Computed values

Q: What does r2SCAN+U give for Lu7InW8O32 (C2, No. 5)?
A: The G is 72 GPa and the elastic modulus (E) is 189 GPa.

Task: estimate the r2SCANh result for LiAg7B24O40 (P1, No. 1).
Answer: net spin moment 0.00 μB/atom

Task: estimate the r2SCAN result for the (2-10) surface of Fe2Co13 (P-1).
Answer: specific surface energy 2.43 J/m^2

Task: estimate the r2SCAN result for MnGa2F6 (Pnma).
Answer: maximum atomic magnetic moment μ_max 4.21 μ_B, μ_0M_s 0.00 T and energetic preference for ferromagnetism over the lowest-lying alternative ordering -4 meV per magnetic atom

Task: estimate the HSE06 result for GeSiTe3 (P21/c).
Answer: calculated E_gap 1.48 eV

Task: estimate the r2SCANh result for ordered In0.75Al0.25N (Cm, No. 8).
Answer: calculated minimum direct band gap 1.37 eV, ρ_calc 6.31 g/cm^3 and ΔE vs. competing phases 70 meV/atom

Task: estimate the r2SCAN result for the (170) facet of CaNiIn2 (Cmcm, No. 63) (spin-restricted).
Answer: E_vac − EF 3.27 eV

Q: What does r2SCAN give for the (120) facet of Mg2InPN4 (Pmn2_1, No. 31)?
A: The specific surface energy is 1.61 J/m^2.